compound  space group  experiment  functional  result
rhombohedral MgBr2  R-3m  MgBr2 (P-3m1): cohesive energy 222.9 kcal/mol; MgBr2 (trigonal, P-3m1): density 3.72 g/cm³  r2SCAN+rVV10  volumetric mass density 3.84 g/cm³; decomposition energy (negative if stable) -928 meV per atom; E_coh 3.30 eV per atom
K2LiCoF6  Fm-3m  -  r2SCAN+rVV10  volumetric mass density 3.65 g/cm³; decomposition energy (negative if stable) -38 meV per atom; E_coh 4.24 eV per atom
CaSc2S4  Cmcm  -  r2SCAN+rVV10  volumetric mass density 2.98 g/cm³; decomposition energy (negative if stable) 10 meV per atom; E_coh 5.57 eV per atom
tetragonal YSeS  P4/nmm  -  vdW-DF3-opt2  volumetric mass density 5.27 g/cm³; decomposition energy (negative if stable) 24 meV per atom; density of states at the Fermi level 0.18 per eV per atom